Simulation summary

At the PBEsol level, Ti6InBi (Pm-3) shows a density of 7.17 g/cm³ and a states at Fermi level of 1.72 per eV per atom.
According to r2SCAN, cubic pyrochlore Ca2Ta2O7 has a density of 6.48 g/cm³ and a cohesive energy of 6.95 eV/atom.
According to r2SCAN, MnOs (Pmma) has a density of 15.12 g/cm³, an energy above competing phases of 47 meV/atom, a cohesive energy of 5.70 eV/atom and a states at Fermi level of 0.66 per eV per atom.
At the r2SCAN level, Ra3Si4P6 (P21/m) shows a density of 4.89 g/cm³, an energy above competing phases of -2 meV/atom and a cohesive energy of 4.09 eV/atom.